Crystal & Symmetry & Method & Result \\
\hline
Pt$_{3}$Cd$_{2}$Ga & R$\bar{3}$m, No. 166 & r2SCAN & states at the Fermi level 0.23 per eV per atom \\
Zr$_{3}$MnGa$_{3}$ & C2/m, No. 12 & r2SCAN & nearest neighbours (Mn–Ga) 2.43 Å; nearest neighbours (Ga–Ga) 2.46 Å; nearest neighbours (Zr–Ga) 2.80 Å \\